DFT results

At the hybrid DFT (HSE06) level, the (110) facet of Sr4Mg3Ag (P4/mmm) (film thickness 8.6 Å) shows a density of states within about 0.2 eV of the Fermi level of 0.748 states/eV per atom.
At the DFT (r2SCAN) level, the (100) facet of ordered Ga0.2Al0.8N (I-4) (film thickness 10.4 Å) shows an ionization potential of 5.9 eV.
According to PET-MAD-S 1.6 (machine-learned potential), a neutral Ca vacancy defect (v_Ca) in Ca4MgAg3 (P4/mmm) (pure-element reservoirs, 32-atom supercell) has a formation energy of 0.8 eV.
According to hybrid DFT (HSE06), a neutral Si vacancy defect (v_Si) (8-fold site) in TiCo6Si5 (P2/m) (48-atom supercell) has a density of states within about 0.4 eV of the Fermi level of 0.214 states/eV per atom, a spin polarisation near the Fermi level of 42.14 % and a largest spin moment on one atom of 1.189 μB.
At the OFR2 level, a neutral Sr vacancy in Sr3Nb4O12 (Im-3) (38-atom cell) shows a density of states within about 0.4 eV of the Fermi level of 0.153 states/eV per atom.
According to vdW-DF, a neutral Ti vacancy defect (v_Ti) in Ti2TaGe2 (P4/mbm) (pure-element reservoirs, 30-atom supercell) (remark: doubtful: it includes the strain energy of another functional's geometry) has a formation energy of 2.4 eV.
According to r2SCAN-L, Ca5Pd2 (C2/c) (remark: doubtful: it includes the strain energy of another functional's geometry) has a formation energy of -0.5 eV/atom.
At the DFT (r2SCAN) level, half-Heusler ZrNiBi shows a density of states within about 0.4 eV of the Fermi level of 0.688 states/eV per atom, a shear modulus (Hill average) of 44.38 GPa, a Young's modulus (Hill average) of 117.8 GPa, an elastic constant C11 of 202.8 GPa, an elastic constant C12 of 69.14 GPa and an elastic constant C44 of 33.56 GPa.